First-principles data

[r2SCAN+rVV10] surface-hydroxylated (0001) α-Al₂O₃ (areal density of bridging OH = 15.3 nm⁻²), Cl atom (in Cl5Ga2; bonded to Ga; accepting an H bond from O; Cl-Ga 2.20 Å; one of 2 alike) of the adsorbed product of the step O-H* + Ga2Cl6 → O-Ga2Cl5* + HCl, surface coverage 0.73 nm⁻² (remark: the product may have lower forms): r(H···A) as hydrogen-bond acceptor from O–H = 2.44 Å, perpendicular height above the outermost heavy atom of the adsorbate-free substrate = 2.7 Å